Calculated properties

intermetallic Sc₅Ag₃ [P4/mmm] was studied in r2SCAN, where its bulk elastic modulus equals 76 GPa.

Within r2SCAN, monoclinic erbium oxyhydroxide is found to have a bulk elastic modulus of 126 GPa.

the lithium praseodymium oxide LiPrO₂ [P2₁/c] was studied in r2SCAN, where its bulk elastic modulus equals 113 GPa.

intermetallic Sc₄Ir₂PdZn [R-3m] was studied in r2SCAN, where its bulk elastic modulus equals 138 GPa.

intermetallic YAg₂Ga [P6₃/mmc] was studied in r2SCAN, where its bulk elastic modulus equals 88 GPa.

Within r2SCAN, intermetallic HoCd₃ [Cmcm] is found to have a bulk elastic modulus of 65 GPa.

YCuOSe [P4/nmm] was studied in r2SCAN, where its bulk elastic modulus equals 91 GPa.

Within r2SCAN, the yttrium rhodium palladium boride YRh₂PdB [P4/mmm] is found to have a bulk elastic modulus of 185 GPa.

Within r2SCAN, the barium yttrium oxide Ba₃Y₂O₆ [I4/mmm] is found to have a bulk elastic modulus of 91 GPa.

BiGaWO6 [P-31c] was studied in r2SCAN, where its bulk elastic modulus equals 151 GPa.

Within r2SCAN, intermetallic TaNiIrZn [I-4m2] is found to have a bulk elastic modulus of 240 GPa.

Within r2SCAN, NaSrCoH6 [F-43m] is found to have a bulk elastic modulus of 42 GPa.

La₆Si₂Te₃S [C2/m] was studied in r2SCAN+rVV10, where its bulk elastic modulus equals 62 GPa.

LiEuAsS₃ [P2₁/c] was studied in r2SCAN, where its bulk elastic modulus equals 37 GPa.

CrB-type strontium monosilicide [Cmcm] was studied in r2SCAN, where its bulk elastic modulus equals 47 GPa.

Within r2SCAN, intermetallic YHfCu₆ [Pmm2] is found to have a bulk elastic modulus of 113 GPa.

the chromium cobalt phosphide CrCoP₂ [Pmc2₁] was studied in r2SCAN, where its bulk elastic modulus equals 163 GPa.

MgPtSi [Pnma] was studied in r2SCAN, where its bulk elastic modulus equals 132 GPa.

CoGeRuO6 [P-31c] was studied in r2SCAN+U, where its bulk elastic modulus equals 159 GPa.

intermetallic Ca₃MgPt₈ [R3m] was studied in r2SCAN, where its bulk elastic modulus equals 154 GPa.

Within r2SCAN, intermetallic Mg₂Ni₂Ga₃ [C2/m] is found to have a bulk elastic modulus of 94 GPa.

Within r2SCAN+rVV10, Ba6SbP3 [P21/m] is found to have a bulk elastic modulus of 30 GPa.

LiMnPO4 [Cmcm] was studied in r2SCAN+U, where its bulk elastic modulus equals 114 GPa.

Within r2SCAN, HfCuGe2 [P4/nmm] is found to have a bulk elastic modulus of 131 GPa.

Within r2SCAN+rVV10, Sr₂GeAs₂ [P2₁/c] is found to have a bulk elastic modulus of 44 GPa.

the manganese palladium tin antimonide Mn₂Pd₄SnSb [R-3m] was studied in r2SCAN, where its bulk elastic modulus equals 132 GPa.

Within r2SCAN, LaRhSn3 [I4mm] is found to have a bulk elastic modulus of 82 GPa.

intermetallic V₆Rh₅Pt [Immm] was studied in r2SCAN, where its bulk elastic modulus equals 218 GPa.

Within r2SCAN, intermetallic CaCuIn [P-62m] is found to have a bulk elastic modulus of 56 GPa.

the silver zinc tungsten oxide AgZn₂WO₆ [C2/m] was studied in r2SCAN, where its bulk elastic modulus equals 127 GPa.

Within r2SCAN+rVV10, Y4GaGeTe2 [P2/m] is found to have a bulk elastic modulus of 64 GPa.

Within r2SCAN+rVV10, FrCl [Pm-3m] is found to have a bulk elastic modulus of 21 GPa.